Computed values

r2SCAN meta-GGA run on ZrTi₂Pd₄Sb₄ (space group Pm) finished: stiffness coefficient c46 = 0.9 GPa
r2SCAN meta-GGA run on Ag₅Au (space group Amm2) finished: unscreened intraband plasma energy = 8.45 eV, unscreened plasma energy (minimum over polarisation directions) = 8.09 eV, −ε_1/ε_2 at 633 nm = 5.0, absorptance averaged over the solar spectrum in the opaque limit = 12 %, fraction of daylight transmitted by a 10-nm-thick film = 55 %, hyperbolic spectral bandwidth Δ(ħω) = 0.00 eV